Computed values

Rb2PdF3Br (Amm2, orthorhombic), (110) facet, 9.0 Å slab
functional: DFT-r2SCAN
remark: doubtful: the cells may differ in a second way, such as a distortion that only some of them made, so their differences needn't come from the stated change
E_vac − E_CBM: 3.36 eV

beta-YF3-type YbF3, (010) facet, 10.1 Å slab
functional: DFT-PBEsol
remark: 4f levels left out
E_vac − E_CBM: 2.32 eV